First-principles data

- AgAu [Pmma, no. 51]: RPA@r²SCAN ΔE_mix vs. P63/mmc Au and P63/mmc Ag -50.80 meV/atom